Relaxed structures from a DFT study of the gas-phase protolysis AlH(CH3)2 + CH3CH(CH3)OH → Al(CH3CH(CH3)O)(CH3)2 + H2

They can include metastable forms and fragments. Learned potentials proposed many of the starting structures.

The reactants' complex (1 Al, 5 C, 15 H and 1 O atoms, singlet), relaxed in ωB97X-D3(BJ):
22
pbc="F F F"
Al 0.761 -0.483 1.608
C 2.54 -0.621 0.773
H 3.341 -0.42 1.507
H 2.683 0.109 -0.044
H 2.735 -1.624 0.357
C 0.17 1.33 2.123
H 0.755 1.687 2.99
H 0.32 2.08 1.325
H -0.891 1.374 2.427
H 0.233 -1.7 2.521
C -1.878 0.792 -0.878
H -1.994 1.518 -1.697
H -2.761 0.13 -0.892
H -1.856 1.339 0.074
C -0.601 -0.009 -1.069
H 0.272 0.657 -1.012
C -0.558 -0.81 -2.36
H 0.377 -1.384 -2.427
H -0.619 -0.134 -3.227
H -1.408 -1.511 -2.415
O -0.407 -0.913 0.057
H -1.212 -1.406 0.259
